{"formula": "potassium plutonium aluminum antimonide (K2PuAl2Sb4)", "sg": "#12", "xc": "r2SCAN+rVV10", "field gradient Vzz (K) [×10²¹ V/m²]": 0.39, "field gradient's asymmetry (K)": 0.81, "quadrupole coupling size (K) [MHz]": 0.568, "highest NQR line (K) [MHz]": 0.314, "field gradient Vzz (Al) [×10²¹ V/m²]": -0.81, "field gradient's asymmetry (Al)": 0.15}